Calculated properties

r2SCAN meta-GGA run on rhombohedral K2TlGaF6 (No. 148) finished: volume per atom = 17.2 Å3/atom